First-principles data

compound	space group	case	theory	remark	formation energy [eV]
Ca₂MgZn₄Ge₃	#115	neutral Mg antisite on the Ca site (Mg_Ca), 30-atom supercell, referenced to the pure elements	GAM	doubtful: it includes the strain energy of another functional's geometry	1.37
In₂GaPAs₂	#1	neutral missing Ga atom (v_Ga), 36-atom supercell, referenced to the pure elements	r²SCAN+D3(BJ)+SOC	doubtful: it includes the strain energy of another functional's geometry	4.17
HfTa3Si2	Fmm2	neutral C interstitial, 36-atom cell, from the pure elements	PET-MAD-S 1.6 (machine-learned potential)	-	0.73
Ba₈Rh₃Ag	#166	neutral Ba self-interstitial (Baᵢ), 24-atom supercell, referenced to the pure elements	GGA-PBEsol	-	0.90